{"formula": "a-HfO2 with an OH site density of 6.7 sites/nm²", "case": "HfCl4 adsorbed on a full inhibitor layer of butanethiol (bound by BuSH + OH* → C4H9S* + H2O; 3.3 per nm²), less one molecule per cell,, in-plane cell area 1.19 nm²", "xc": "r2SCAN+rVV10", "remark": "one patch of a glass that a learned potential made", "shortest adsorbate–surface Cl–Hf distance (Cl of the adsorbate, Hf of the surface) [angstrom]": 2.84, "shortest adsorbate–surface Hf–O distance (Hf of the adsorbate, O of the surface) [angstrom]": 2.01, "Hf height of the precursor above the pristine layer's top heavy atom [angstrom]": -0.1, "net charge of the adsorbed molecule by Bader charge analysis [e]": -0.12}